Compound  Symmetry  Theory  Remark  Highest-frequency Γ mode without LO–TO splitting [1/cm]
hexagonal rhenium diboride  P63/mmc  PET-OMAD-S (machine-learned potential)  without LO-TO splitting  766